Computed values

formula  symmetry  system  experimental value  theory  remark  result
ZrLa2MgO6  R-3, No. 148  +1.5% biaxial strain parallel to (0001)  -  r2SCAN meta-GGA  -  m_h* (harmonic average over directions) 1.143 m_e; median optical transition energy E_med 8.691 eV; elastic strain energy 6.111 meV per atom; mean in-plane stress σ_∥ (positive = tensile) 5.154 GPa
SnHgNa2SSe3  Cm, No. 8  -  -  LMBJ  doubtful  m_h* (harmonic average over directions) 1.258 m_e
ordered In0.6Al0.4P0.2Sb0.8  C2, No. 5  biaxially strained by +3% in the (001) plane, cell otherwise fixed  -  r2SCAN meta-GGA  -  m_h* (harmonic average over directions) 0.076 m_e; mean in-plane stress σ_∥ (positive = tensile) 3.272 GPa
BiCaBaBr  R-3m, No. 166  lattice fixed to that of BaCaSbBr  -  LAK  -  m_h* (harmonic average over directions) 1.364 m_e
CdMg2Zn2SeTe4  Cm  -  -  r2SCAN meta-GGA  -  m_h* (harmonic average over directions) 0.384 m_e
ordered Sc0.4In0.2Ga0.4N  P-1, No. 2  P-1 atomic arrangement with 56% mixed pairs  -  r2SCAN meta-GGA  -  m_h* (harmonic average over directions) 0.843 m_e
COS (carbon oxysulfide)  R3m, No. 160  -  -  r2SCAN-L  -  m_h* (harmonic average over directions) 4.817 m_e
YAlO3  Pnma  +3% biaxial strain in the (100) plane, other dimensions held  -  GGA-PBEsol  -  m_h* (harmonic average over directions) 1.016 m_e; elastic strain energy 25.73 meV per atom; mean in-plane stress σ_∥ (positive = tensile) 12.81 GPa
Cd2BaCs2S4  C2/m, No. 12  -  -  GGA-PBEsol  doubtful  m_h* (harmonic average over directions) 1.506 m_e
SrTiF6 (strontium fluorotitanate)  R-3m, No. 166  -  -  vdW-DF2  -  m_h* (harmonic average over directions) 2.960 m_e
Sr5Se4Te  I4/m  -  -  r2SCAN+rVV10  -  m_h* (harmonic average over directions) 0.444 m_e
LuYO3  Pnma, No. 62  +3% biaxial strain parallel to (100)  -  r2SCAN meta-GGA  -  m_h* (harmonic average over directions) 1.013 m_e; elastic strain energy 18.09 meV per atom; mean in-plane stress σ_∥ (positive = tensile) 7.338 GPa
Al2In4P5As  P3m1, No. 156  +1.6% biaxial strain parallel to (0001)  -  GGA-PBEsol  -  m_h* (harmonic average over directions) 0.192 m_e; elastic strain energy 5.526 meV per atom; mean in-plane stress σ_∥ (positive = tensile) 2.251 GPa
Ge3S4Se2  -  freestanding sheet, lattice fixed to that of Sn3S4Se2  -  r2SCAN meta-GGA  -  m_h* (harmonic average over directions) 0.395 m_e
ordered Mg0.125Cd0.875Se0.125Te0.875  Pmm2, No. 25  -  -  r2SCAN meta-GGA  -  m_h* (harmonic average over directions) 0.256 m_e
ordered SrZr0.5Ti0.5O3  P4/mmm, No. 123  -  -  AM05+U  doubtful  m_h* (harmonic average over directions) 1.370 m_e
C4Cl4S3  P-1  -  -  r2SCAN+D3(BJ)  doubtful  m_h* (harmonic average over directions) 3.832 m_e
ordered MgSn0.75Ge0.25As2  P1, No. 1  -  -  TPSS  -  m_h* (harmonic average over directions) 0.207 m_e
C14H12O8S4  P-1, No. 2  +1% axial strain in the [001] direction  -  r2SCAN+D3(BJ)  -  m_h* (harmonic average over directions) 2.195 m_e
15R-zinc(II) sulfide  R3m, No. 160  +1.5% [1-100]/[11-20] shear strain  unstrained ZnS (phase not stated): hole mass 0.57 m_e (average weighted mass)  GGA-PBEsol  -  m_h* (harmonic average over directions) 0.451 m_e; elastic strain energy 0.459 meV per atom; τ 0.503 GPa
C7H6N2  P2_1, No. 4  at p = 0.5 GPa  -  rVV10  doubtful  m_h* (harmonic average over directions) 5.767 m_e
rock-salt rubidium fluoride  -  +2% strain along [001], no Poisson relaxation  -  WC  doubtful  m_h* (harmonic average over directions) 2.800 m_e
TiHfYKO6  F-43m, No. 216  at p = 2 GPa  -  r2SCAN meta-GGA  doubtful  m_h* (harmonic average over directions) 1.221 m_e
ordered Ge3Sn0.5Si1.5C3  Pm, No. 6  +2% biaxial strain parallel to (001)  -  r2SCAN meta-GGA  -  m_h* (harmonic average over directions) 0.404 m_e; mean in-plane stress σ_∥ (positive = tensile) 6.767 GPa
C10H9N3  P-1  at 2 GPa  -  r2SCAN+D3(BJ)  doubtful: the cell isn't fully relaxed  m_h* (harmonic average over directions) 2.311 m_e
C9H3BCl4F2N2  P-1, No. 2  at p = 1.5 GPa  -  r2SCAN+D4  doubtful  m_h* (harmonic average over directions) 2.270 m_e
AuCN (aurous cyanide)  P6mm, No. 183  -  -  DFT-LDA  doubtful  m_h* (harmonic average over directions) 2.260 m_e
AgCd2GaS4  Pmn21  -4.5% biaxial strain in the (001) plane, other dimensions held  -  PBEsol+D3(BJ)  -  m_h* (harmonic average over directions) 0.420 m_e
TiMnBr6  R-3, No. 148  -  -  SCAN  doubtful  m_h* (harmonic average over directions) 0.920 m_e
Rb2HCl  P4/mmm  -  -  GGA-PBEsol  -  m_h* (harmonic average over directions) 1.394 m_e; Hill-averaged shear modulus G_H 8.53 GPa; E_VRH 21.52 GPa; stiffness matrix element C11 25.81 GPa; stiffness matrix element C12 14.28 GPa
Cs2GeClBr3  Immm, No. 71  -  -  WC  -  m_h* (harmonic average over directions) 0.217 m_e
Tl3SbBr6  Fm-3m, No. 225  -  -  LDA (VWN)  -  m_h* (harmonic average over directions) 0.083 m_e